LDA run on w-Zn0.67Mg0.33O:Be with Be at 8.33% of cation sites, stress-free, one quasi-random Zn28Mg16Be4O48 cell (remark: the same calculation in HSE06 missed its lab check) finished: calculated band gap (counting any defect levels) = 1.79 eV
transition-state theory on optB88-vdW//r2SCAN+rVV10 run on a-Si3N4 surface bearing 4.3 NH2 groups and 4.3 NH groups per nm², reaction [C5HF6O2]* + Ru(EtCp)2 → EtCp* + [C5HF6O2]Ru(EtCp) (Ru(EtCp)2 = bis(ethylcyclopentadienyl)ruthenium) at a full inhibitor layer of hexafluoroacetylacetone (enol) (bound by Hhfac + NH2* → C5HO2F6* + NH3; 1.7 per nm²), less one molecule per cell,, 1.16 nm² cell, gas at 10 Pa (remark: not checked against measurements; from a constrained structure, not a true saddle; its edge-sharing tetrahedra may be unusually reactive; one patch of a glass that a learned potential made; the slab has a lower form; with estimated vibrations) finished: base-10 logarithm of the unimolecular rate constant from the adsorbed state in s⁻¹ at 250 °C = -41.4
optB88-vdW//rev-vdW-DF2 run on reaction Zn(C2H5)(hfac)* → Zn(hfac)* + C2H5* on Ir(111), hfac: hexafluoroacetylacetonate (remark: the same calculation in rev-vdW-DF2 missed its lab check) finished: activation energy from the adsorbed reactant = 0.13 eV, apparent activation barrier, referenced to the gas-phase reactant = -2.47 eV
detailed balance with unit sticking on rev-vdW-DF2 run on SiHCl3(ads) on Rh(111) (remark: this method missed its lab check on binding energies; some starts fell apart, so it may be short-lived) finished: lg(k_des/s⁻¹) at T = 200 °C = 10.7, lg(k_des/s⁻¹) at T = 300 °C = 11.5, lg(k_des/s⁻¹) at T = 400 °C = 12.0
RPBE run on regular aluminum-oxygen bond near the interface of amorphous ZrO2 on amorphous Al2O3, 1.0 Å into the amorphous Al2O3 from interface 1, total charge 0, reaction: among the atoms of Al-O + HF, a step that breaks Zr-F, Zr-F, O-Al, O-H and Al-O and forms O-H, Al-F and Al-F (remark: one path at one site in one model; a more direct path may be much lower; an end point may not be fully relaxed; not checked against measurements) finished: forward activation energy = 1.54 eV, backward barrier = 1.59 eV
HISS run on zinc-blende Si0.5Ge0.5, rhenium substitutional on silicon, an ordered alloy, net spin 2 μB at charge +1 and 1 μB at charge 0 (remark: such values missed their lab check) finished: luminescence band width at 0 K for capture of an electron by the defect with charge +1 = 0.10 eV, free-to-bound emission linewidth at 0 K (hole capture in charge state 0) = 0.09 eV
RPBE on rescaled rev-vdW-DF2 geometries run on one I atom replacing one Al atom 2.8 Å under the Al-terminated (100) face of RuAl (remark: the same calculation in rev-vdW-DF2 missed its lab check on pure metals) finished: substitution energy of I for Al (I referenced to gas-phase HI minus ½ H2, Al to solid Al) = 4.20 eV, impurity segregation energy, E(this site) − E(same site type 5.8 Å deep) = 0.47 eV
HSE06 run on tetragonal P42/nmc Hf0.5Zr0.5O2 co-doped with Gd on 6.25% of cation sites and F on 3.12% of anion sites, stress-free, one quasi-random Hf15Zr15Gd2O62F2 cell (remark: not checked against measurements; the tetragonal cell is distorted, and is tetragonal only on average) finished: tr(ε_∞)/3 = 4.48
HSE06 on r2SCAN geometries run on cubic In2O3 (Ia-3) doped with 1.9×10²¹ cm⁻³ Sb (6.25% of the In sites), periodic array of neutral dopants, site beside 6 O, at the undoped r2SCAN lattice, no spin-orbit coupling (remark: not checked against measurements; the conduction band edge is ill-defined) finished: doping-induced shift of the lowest level of the split conduction band edge = -1.021 eV, spectral weight of the lowest CBM-derived level = 68 %, E(2nd-lowest split CBM level, doped) − E_CBM(undoped) = 1.332 eV, spectral weight of the second-lowest level of the split conduction band edge = 30 %
HSE06 on r2SCAN geometries run on amorphous oxide of In and Zn in the atomic ratio 1:1, O atom (bonded to 4 In at 2.11 to 2.46 Å), defect-free, quenched sample 3 (remark: such values missed their lab check; a learned potential made the glass) finished: nuclear quadrupole coupling constant C_Q of ¹⁷O = 2.80 MHz
rev-vdW-DF2 run on the reaction CCHCHCO* → CHCHC* + CO* on Ru(10-11) finished: C–C separation in the transition state of the bond undergoing scission = 1.80 Å, rigid-slab imaginary frequency at the first-order saddle point, given as a positive number = 439 1/cm, net adsorbate charge at the transition state from Bader analysis = -1.18 e, zero-point energy correction to the forward activation energy = -0.10 eV
ωB97M-V//r2SCAN+rVV10 run on mono-H-terminated Si(100)-(2×1) (one H bonded to each dimer atom), etch step (*Si)2SiF2 + H2O2(g) → (*Si)SiF2(OH) + *Si(OH) (H2O2 breaking the Si-Si back bond; once the site has reacted with 1 HF), 1.18 nm² cell (remark: not checked against measurements) finished: ΔE from the separated reactants to the product = -5.03 eV, lowest reaction energy found among the sites, separated reactants to product = -5.26 eV